r2SCAN gives Co2Ni6Cu2H5 in P-3m1 (remark: the magnetic order is undecided) a magnetic moment of 0.0 μB/atom.

r2SCAN+D4 predicts that Ga2Sb2Se3 in R3m (remark: without spin-orbit coupling) has a calculated band gap of 0.1 eV.

r2SCAN+rVV10 predicts that BiTe2 in P1 (no spin) has a density of 6.88 g/cm³ and a cohesive energy of 2.65 eV/atom.

r2SCAN+rVV10 predicts that Li2Y2Sn2Mo9O24 in R3m has a bulk modulus of 86 GPa.

r2SCAN predicts that CaGe2InRu in P4_2/mmc has a density of 6.64 g/cm³, an energy above competing phases of 132 meV/atom, a cohesive energy of 4.07 eV/atom and a states at Fermi level of 0.55 per eV per atom.

the RPA on two polymorphs gives monoclinic diarsenic triselenide in P2_1/c a correction by the RPA to the energy above the start of 0.0 meV per atom and an energy above the start by the RPA of 0.0 meV per atom.

r2SCAN gives the (011) surface of LaCoB4 in Pbam a work function of 3.8 eV.

HSE06 predicts that CuFeO5V in Pnnm has a calculated band gap of 3.3 eV.

r2SCAN predicts that Ag2HfO5Ti in P1 has a calculated band gap of 0.3 eV.

r2SCAN predicts that Ni2HfZrS6 in P312 has a formation energy of -1.2 eV/atom.

r2SCAN with spin-orbit coupling gives NaLiS in P4/nmm a band gap by r2SCAN with spin-orbit coupling of 3.92 eV.

r2SCAN+rVV10 gives Chevrel-phase Mo3S4 a bulk modulus of 77 GPa.

PBEsol+DMFT at 600 K with a fixed double counting, paramagnetic predicts that CoPd17Si9 in Amm2 (double counting: fixed, bands: pbesol, kelvin: 600) has a paramagnet's gap by DMFT of 0.0 eV, a paramagnet's largest lasting local moment along one axis by DMFT of 1.66 μB and a largest instantaneous local moment along one axis by DMFT of 1.89 μB.

r2SCAN predicts that V3Mn6C in I4/mmm has a largest atomic moment of 3.26 μB, a magnetisation of 0.00 T and a size of the spin polarisation at Fermi level of 0.00 %.

r2SCAN+rVV10 predicts that AsBa3Bi in Cmcm has a formation energy of -1.2 eV/atom.

r2SCAN gives InMo3N5 in P-1 a density of 7.10 g/cm³, an energy above competing phases of 61 meV/atom, a cohesive energy of 5.20 eV/atom and a states at Fermi level of 0.19 per eV per atom.